DFT results

TiTaC2 [P4/mmm] by DFT (PBEsol) => density of states within about 0.2 eV of the Fermi level 0.295 states/eV per atom, mean Fermi velocity 6.878 10⁵ m/s
Mn3Ge(111) surface [Pm-3m], t_film = 10.4 Å by DFT (PBE) => density of states within about 0.2 eV of the Fermi level 1.209 states/eV per atom, spin polarisation near the Fermi level 13.79 %, largest spin moment on one atom 2.106 μB